Task: estimate the RS-DDH result for Au replacing Mg (Au<sub>Mg</sub>) in MgC<sub>2</sub> (P4<sub>2</sub>/mnm, no. 136) (doped with 12.5% gold).
Answer: computed energy gap between occupied and unoccupied states 1.758 eV, total magnetic moment per cell 0.997 Bohr magnetons and maximum site-projected spin moment 0.466 Bohr magnetons

Q: What does MS2 give for BaPdS<sub>2</sub> (Cmcm, no. 63) (remark: doubtful: it includes the strain energy of another functional's geometry)?
A: The enthalpy of formation is -1.34 eV atom⁻¹.